* BeMgZn2S4 (P-42m): DFT-PBEsol B0 77 GPa
* tetragonal HfSc3Ta4Ga4 (I4mm, no. 107): DFT-PBEsol B0 121 GPa
* Hf2Ti2P (P-3m1): DFT-PBEsol B0 114 GPa
* ZnIn2SnN4 (I-4): MACE-MPA-0 (machine-learned potential) B0 131 GPa
* orthorhombic Be2Cd2SeTe3 (Fmm2, no. 42): DFT-r2SCAN B0 52 GPa
* hexagonal TaRuCo (P6_3/mmc, no. 194): PET-OMat-S (machine-learned potential) B0 242 GPa
* trigonal MgZn5S2Te4 (P3m1, no. 156): MACE-MPA-0 (machine-learned potential) B0 44 GPa
* tetragonal MnCr2CuN (P4/mmm, no. 123): MACE-MPA-0 (machine-learned potential) B0 172 GPa
* trigonal Be3Cd3S5Se (P3m1, no. 156): DFT-PBEsol B0 69 GPa
* trigonal KInRuH6 (P312, no. 149): DFT-HSE06 B0 42 GPa
* CaLaPb6 (Fm-3m): DFT-PBEsol B0 49 GPa
* triclinic PCl2Br (P1, no. 1): DFT (LDA) B0 10 GPa
* trigonal LiGeP (P3m1, no. 156): PET-MAD-S 1.6+D3(BJ) (machine-learned potential) B0 47 GPa
* tetragonal CuAlSnS4 (I-4, no. 82): MACE-MPA-0 (machine-learned potential) B0 38 GPa
* Sc3Ru2Pt (Cmmm): DFT-PBEsol B0 160 GPa
* triclinic Zr2SnS5Te (P1, no. 1): PET-MAD-S 1.6+D3(BJ) (machine-learned potential) B0 31 GPa
* tetragonal La3Ni2Au (P4/mmm, no. 123): DFT-PBEsol B0 71 GPa
* ZrTi3B2S2 (P3m1): SevenNet-0 (machine-learned potential) B0 163 GPa
* tetragonal ZnGa2SnN4 (I-42m, no. 121): DFT-PBEsol B0 167 GPa
* orthorhombic Sn5GeSi4 (Imm2, no. 44): PET-MAD-S 1.6 (machine-learned potential) B0 57 GPa
* orthorhombic CrCu5 (Cmmm, no. 65): PET-OMat-S (machine-learned potential) B0 128 GPa
* monoclinic La2MgScNi4Ga4 (C2/m, no. 12): DFT-PBEsol B0 93 GPa
* rhombohedral YScIn2N4 (R-3m, no. 166): MACE-MPA-0 (machine-learned potential) B0 136 GPa
* tetragonal TaAgAl (I4mm, no. 107): DFT-PBEsol B0 151 GPa